First-principles data

formula, symmetry, system, functional, remark, result, expt.
BaSrHfTiO6, Pmm2, -, vdW-DF2, doubtful, hole eff. mass (directional harmonic avg.) 1.341 m0, -
ZnO, P63mc, -, r²SCAN, -, hole eff. mass (directional harmonic avg.) 0.538 m0; shear modulus (VRH average) 41.49 GPa; Hill-averaged Young's modulus 114.0 GPa; c11 209.6 GPa; c12 133.3 GPa, "ZnO (wurtzite, P63mc): hole mass = 0.59 m_e, Young's modulus = 124 GPa; ZnO (zincite, P63mc): shear modulus = 46.8 GPa (298 K, isotropic average)"
InGa2AlO6, R3, -, PBE, doubtful, hole eff. mass (directional harmonic avg.) 1.520 m0, -
Cu3NbSe2S2, Cmm2, -, r²SCAN, -, hole eff. mass (directional harmonic avg.) 0.682 m0, -
LaBi2ScO6, R3, -, PBE, doubtful, hole eff. mass (directional harmonic avg.) 2.314 m0, -
SiO2 (silicon dioxide), C2221, -1.5% equibiaxial strain in (100), GLLB-SC, doubtful, hole eff. mass (directional harmonic avg.) 3.439 m0, -
ordered Mg0.5Cd0.5Te, R3m, "biaxially strained by +1.5% in the (0001) plane, cell otherwise fixed", GLLB-SC, -, hole eff. mass (directional harmonic avg.) 0.313 m0, -
SnSi5Ge6, Pm, -, GFN1-xTB (tight binding), -, hole eff. mass (directional harmonic avg.) 0.159 m0; shear modulus (VRH average) 35.40 GPa; Hill-averaged Young's modulus 91.58 GPa; Poisson's ratio νH in the Hill approximation 0.294; Vickers hardness predicted by an empirical model 5.345 GPa, -
Zn4GeSiO8, I-4, +1% uniaxial strain along [110], PBEsol+D3, doubtful, hole eff. mass (directional harmonic avg.) 3.140 m0, -
AgP2BiSe6, -, "2D form, in-plane εxx = εyy = -1.5%", PBE, -, hole eff. mass (directional harmonic avg.) 1.166 m0; energy difference ΔE with respect to the unstrained lattice 2.899 meV per atom; mean in-plane 2D stress (positive = tensile) -0.818 N/m, -
GaAl3N4, Pm, -1% biaxial strain in the (010) plane, PBE+D4, -, hole eff. mass (directional harmonic avg.) 0.678 m0, -
MgCdGe2P4, I-4, +1.2% equibiaxial strain in (001), revTPSS, -, hole eff. mass (directional harmonic avg.) 0.260 m0, -
ordered Sc0.25Al0.75N, P-43m, -, rVV10, -, hole eff. mass (directional harmonic avg.) 2.117 m0, -
Al3B5N8, C2, -, rev-vdW-DF2, doubtful, hole eff. mass (directional harmonic avg.) 1.480 m0, -
Ga2AlAs3, Cm, -0.5% [100] uniaxial strain, PW91, -, hole eff. mass (directional harmonic avg.) 0.101 m0, -
ScYO3, C2/m, -, PBE, doubtful, hole eff. mass (directional harmonic avg.) 1.319 m0, -